Simulation summary

compound, space group, system, method, remark, result
anatase titania, "I4_1/amd, #141", "Al-Y pair (Al_Ti–Y_Ti), charge -2, atom: Al with 6 O at 1.85 to 1.94 Å, part of the defect", DFT-r2SCAN, -, ground-state Bader charge of Al 2.52 e
FeAl (iron monoaluminide), "Pm-3m, #221", -, DFT-r2SCAN, -, "q_Bader(Al), site coordinated by 8 Fe + 6 Al 1.94 e; q_Bader(Fe), site coordinated by 8 Al + 6 Fe -1.94 e"
"bare, unpassivated amorphous Al2O3", -, "surface Al atom (bonded to 4 O; 2.4 Å below the adsorbate-free surface's top heavy atom) beside reacted ZrCl4 (split into Cl3Zr (on Al and O) and Cl (on Al)), areal coverage of 0.90 per square nanometer", r²SCAN on r²SCAN+rVV10 geometries, "one small patch, and a learned potential made the glass; other products may be lower", Bader charge on Al in the ground state 2.48 e; q_Bader(Al) with the core hole (hole charge included) 2.94 e
zinc-blende ZnS, "F-43m, #216", "Al-H pair (Al_Zn–H_i), charge 0, atom: Al with 1 H at 1.64 Å and 4 S at 2.32 to 2.56 Å, part of the defect", DFT-r2SCAN, -, ground-state Bader charge of Al 2.29 e